First-principles data

We ran PBEsol at r²SCAN's lattice on the N(i)–O(i) pair in c-Si (charge +1, Cs symmetry, local vibrational mode: the 2nd highest of 6) and found that its harmonic wavenumber for a supercell of 64 lattice sites with single-k-point sampling is 795 cm-1.
When the band of the rock of CH2 bonded to C and N (mixed with the rock of CH3 bonded to C; rock of CH3 bonded to N; the higher in wavenumber of 2 such; one mode per cell) at the reacting site after the step O-H* + Hf(NEtMe)4 → O-Hf(NEtMe)3* + HNEtMe on amorphous SiO2 slab bearing 4.1 OH per square nanometer of surface (cell area 1.5 nm²) is calculated with rev-vdW-DF2 (remark: such values missed their lab check in r2SCAN+rVV10; one small patch, and a learned potential made the glass; the product may have lower forms), the vibrational frequency in the harmonic approximation is 1124 cm-1.